DFT results

amorphous SiO<sub>2</sub> with 4.1 OH per 100 Å² of surface, HfCl4 adsorbed on a full inhibitor layer of dichlorodimethylsilane (bound by SiMe2Cl2 + H* → SiC2H6Cl* + HCl; 2.8 per nm²), less one molecule per cell,, 1.45 nm² cell
functional: transition-state theory on HSE06-D3(BJ)//r²SCAN+rVV10
remark: not checked against measurements; one patch of a glass that a learned potential made; the slab has a lower form; with estimated vibrations
Arrhenius activation energy E<sub>a</sub>,des for desorption of the intact molecule, T = 250 °C: 1.03 eV
lg(k<sub>des</sub>/s⁻¹), molecular desorption, T = 150 °C: 5.4
lg(k<sub>des</sub>/s⁻¹), molecular desorption, T = 250 °C: 7.7
lg(k<sub>des</sub>/s⁻¹), molecular desorption, T = 350 °C: 9.3